With DFT (PBEsol), we obtain for a neutral Co antisite on the Pt site (next to 4 Fe, 4 Ni and 4 Pt) in Fe2CoPt3Ni2 (Pmmm) (32 atoms per supercell) a density of states N(E) averaged over approximately EF ± 0.4 eV of 0.812 states/eV per atom, a spin polarisation of the electronic states near the Fermi level of -38.05 %, a net spin magnetisation per cell of 42.19 μB and a largest atomic spin magnetic moment of 3.017 μB.